| Crystal | Symmetry | Case | Method | Result |
|---|---|---|---|---|
| Mn2Ti7 | #12 | -1.6% biaxial strain in the (001) plane | PBEsol | density of electronic states g(E) within roughly 0.2 eV on either side of the Fermi level 1.074 states/eV per atom; E(ε) − E(0) 6.575 meV/atom; average in-plane stress (tensile positive) -4.285 GPa |
| Y2STeH2 | #164 | - | HSE06 | computed lowest direct bandgap 2.205 eV |